Calculated properties

Q: What does CCSD(T)//ωB97X-D3(BJ) give for the gas-phase dissociative electron attachment e⁻ + AlMe2(OH2) → AlMe(OH2) + CH3⁻ (remark: not checked against measurements)?
A: The thermochemical threshold energy at 0 K is 2.02 eV.

Q: What does ωB97M-V//ωB97X-D3(BJ) give for the gas-phase dissociative electron attachment e⁻ + TaO(NH2)3 → TaO(NH2)2⁻ + NH2 (remark: not checked against measurements)?
A: The thermochemical threshold energy at 0 K is 3.70 eV.

Q: What does PBE0-D3(BJ)//ωB97X-D3(BJ) give for the gas-phase dissociative ionization e⁻ + Rh(Me-amd)(cod) → Rh(Me-amd) + cod⁺ + 2 e⁻ (Me-amd: N,N'-dimethylacetamidinato, cod: 1,5-cyclooctadiene) (remark: not checked against measurements; a ground state's spin is unsure)?
A: The thermochemical threshold energy at 0 K is 12.15 eV.

Task: estimate the ωB97M-V//ωB97X-D3(BJ) result for the gas-phase dissociative electron attachment e⁻ + PCl2(OtBu) → PCl(OtBu) + Cl⁻ (remark: not checked against measurements).
Answer: thermochemical threshold energy at 0 K -0.06 eV

Task: estimate the r²SCAN-D4//ωB97X-D3(BJ) result for the gas-phase dissociative ionization e⁻ + AlCl2(OiPr) → AlCl(OiPr) + Cl⁺ + 2 e⁻ (remark: not checked against measurements).
Answer: thermochemical threshold energy at 0 K 17.98 eV

Q: What does B2GP-PLYP-D3(BJ)//ωB97X-D3(BJ) give for W(OH)₃⁻ formation through loss of neutral OH in DEA to gaseous W(OH)₄ (remark: not checked against measurements; spin-contaminated)?
A: The thermochemical threshold energy at 0 K is 3.68 eV.

Q: What does CCSD(T)//ωB97X-D3(BJ) give for the gas-phase dissociative ionization e⁻ + SiMe2Cl → SiMe2 + Cl⁺ + 2 e⁻ (remark: not checked against measurements)?
A: The thermochemical threshold energy at 0 K is 16.62 eV.

Task: estimate the ωB97M-V//ωB97X-D3(BJ) result for the Pt⁺ + F + 2e⁻ channel of gas-phase PtF electron ionization (remark: not checked against measurements; includes a large, rough spin-orbit shift).
Answer: thermochemical threshold energy at 0 K 12.27 eV